Calculated properties

r2SCAN run on rhombohedral GaZn3Ca4 (space group R-3m) finished: real relative permittivity (n² − k²) at 633 nm = -4.9, imaginary part of the dielectric function at 633 nm = 11
r2SCAN run on tetragonal Al2ZnCu5 (space group I41/amd) finished: real relative permittivity (n² − k²) at 633 nm = -4.3, imaginary part of the dielectric function at 633 nm = 2.2
r2SCAN run on Y3Rh7Cu2 (space group R-3m) finished: real relative permittivity (n² − k²) at 633 nm = -10, imaginary part of the dielectric function at 633 nm = 26
r2SCAN run on hexagonal Be17Hf2 (space group P63/mmc) finished: real relative permittivity (n² − k²) at 633 nm = 1.9, imaginary part of the dielectric function at 633 nm = 20
r2SCAN run on cubic MoW7 (space group Im-3m) finished: real relative permittivity (n² − k²) at 633 nm = 5.7, imaginary part of the dielectric function at 633 nm = 26
r2SCAN run on orthorhombic Zn2AuMg8 (space group Immm) finished: real relative permittivity (n² − k²) at 633 nm = -26, imaginary part of the dielectric function at 633 nm = 33
r2SCAN run on hexagonal Cu6Sc2La (space group P6/mmm) finished: real relative permittivity (n² − k²) at 633 nm = -10, imaginary part of the dielectric function at 633 nm = 9.4
r2SCAN run on tetragonal AlGa10ZnHf4 (space group P4mm) finished: real relative permittivity (n² − k²) at 633 nm = 8.5, imaginary part of the dielectric function at 633 nm = 35
r2SCAN run on tetragonal Pd4HfMg3 (space group I4/mmm) finished: real relative permittivity (n² − k²) at 633 nm = -6.5, imaginary part of the dielectric function at 633 nm = 10
r2SCAN+rVV10 run on tetragonal Bi4Pt3PdSr2 (space group P-4m2) finished: real relative permittivity (n² − k²) at 633 nm = -2.9, imaginary part of the dielectric function at 633 nm = 12
r2SCAN run on tetragonal RhCoV2 (space group P4/mmm) finished: real relative permittivity (n² − k²) at 633 nm = -3.4, imaginary part of the dielectric function at 633 nm = 39
r2SCAN run on hexagonal Zn6Sc2La (space group P6/mmm) finished: real relative permittivity (n² − k²) at 633 nm = -7.1, imaginary part of the dielectric function at 633 nm = 15